Computed values

DFT-PBEsol predicts that Zr₃Bi₂Sn [Cmcm, orthorhombic] has a volume of 24 Å³ per atom. DFT-PBEsol predicts that HfZrCoSi₂ [I4̄m2, tetragonal] has a magnetic moment per atom of 0.2 Bohr magnetons per atom. TM gives As₂SSe₂ [R3̄m, rhombohedral] (remark: doubtful) a hole effective mass (harmonic mean over directions) of 0.372 m_0. DFT-PBEsol gives BaSrO₄ [C2/m, monoclinic] (under an applied pressure of 8 GPa) a calculated band gap of 2.4 eV. PBEsol+U gives La₂NiPtO₆ [C2/m, monoclinic] (parallel spin configuration) a magnetic moment per atom of 0.2 Bohr magnetons per atom. HSE06+D3 predicts that SiSe2 [Ibam] has a calculated band gap of 2.9 eV. Measurements on SiSe2 (phase not stated) find a band gap of 2.4 eV. TASK predicts that CH4N2Se [Pmc21] has a calculated band gap of 4.0 eV. DFT-HSE06 gives tristrontium diarsenide [Immm, orthorhombic] (remark: doubtful: it includes the strain energy of another functional's geometry) an E − E(P3̄m1) of 65.92 meV/atom.